{"formula": "Ta₈AgAu", "sg": "#123", "xc": "a learned potential, on a structure that the potential relaxed and DFT didn't", "volume of the MLFF-optimized structure without DFT optimization [Å^3/atom]": 17.73, "MLIP formation energy (MLIP-relaxed structure, no DFT relaxation) [eV per atom]": 0.070, "MLIP energy above competing phases (MLIP-relaxed structure, no DFT relaxation) [meV per atom]": 120}
{"formula": "Pbcn Mo2C(010) on P3221 SiO2(10-10)", "xc": "r²SCAN+rVV10 with HSE06 band edges", "remark": "this method failed a lab check: a barrier's change between two metals on one substrate", "n-type Schottky barrier height [eV]": 2.80, "p-type Schottky barrier height [eV]": 5.07}